Q: What does r2SCAN with core polarisation give for NV⁻ in diamond with side Si at (−1, −1, 0)% strain, 0.56% ¹³C and 10% ²⁹Si?
A: The a_iso(¹³C) at C1 is 157 MHz.